Simulation summary

aluminum nitride (AlN), C_N defect, charge state +5, C relaxed off-center, resembling an interstitial–vacancy pair
functional: r2SCAN
C displacement from the ideal lattice site: 1.94 Å